DFT results

r2SCAN run on Cu2CdGeTe4 in Ama2 finished: mass density = 5.936 g/cm^3, mean nearest-neighbour (NN) spacing = 2.623 Å, unit-cell edge length a = 8.626 Å, unit cell dimension b = 8.693 Å, unit cell dimension c = 12.28 Å, average nearest-neighbor distance at the 4-coordinate Ge site = 2.665 Å [experimental value: Cu2CdGeTe4 (tetragonal, I-42m): density 6.05 g/cm³]
r2SCAN run on La4As2SSe2 in C2/m finished: volume = 29.0 A^3/atom